Sc3AlO6 in Ia-3, No. 206 by hybrid DFT (HSE06) -> high-frequency dielectric constant 3.74, frequency of the softest optical mode at the Brillouin-zone center 183 1/cm, maximum phonon frequency ω_max at Γ (with NAC) 751 1/cm, average frequency of the IR-active modes 380 1/cm
CaV3O7 in Pnma, No. 62 by r²SCAN+U with independent particles and r²SCAN+U's gap, where absorption reaches 1 per μm -> E(α = 1 μm⁻¹) 2.46 eV
scheelite-type AgTcO4 in I41/a by DFT (r2SCAN) -> density 5.52 g cm⁻³, formation energy with respect to competing phases -154 meV per atom, atomization energy per atom 4.64 eV/atom
Sn3WO6 in C2/c, No. 15 by DFT (r2SCAN) -> high-frequency dielectric constant 5.32, minimum optical vibrational frequency 21 1/cm, maximum phonon frequency ω_max at Γ (with NAC) 914 1/cm